DFT results

formula  space group  case  theory  d(Fe–O) to the closest O atom [angstrom]  Fe–O stretching force constant for the nearest O atom [eV/Å²]  distance between Fe and its 2nd closest neighboring O atom [angstrom]  bond-stretching force constant between iron and its 2nd closest oxygen atom [eV/Å²]  distance between Fe and its 3rd closest O neighbor [angstrom]  Fe–O stretching force constant for the 3rd nearest O atom [eV/Å²]
alpha-Al2O3  No. 167  point defect Fe_Al, charge state +1, 2 unpaired electrons  DFT (r2SCAN)  1.85  8.7  1.87  6.8  1.88  8.9